Ag2HgGeSe3S (Pmn21) by NEVPT2 → Co²⁺ ⁴T_1(F) absorption band energy 0.755 eV, energy of the ⁴T_1(⁴P) absorption band of Co²⁺ 2.32 eV